hybrid DFT (HSE06) predicts that UCaLi2F8 (No. 82) has a calculated band gap of 3.44 eV.
hybrid DFT (HSE06) predicts that PtInSb (F-43m) has a calculated band gap of 0.00 eV.
hybrid DFT (HSE06) gives C2O2N2Br2 (No. 19) a calculated band gap of 4.13 eV.
hybrid DFT (HSE06) gives GaBiSr2O5 (No. 36) a calculated band gap of 3.08 eV.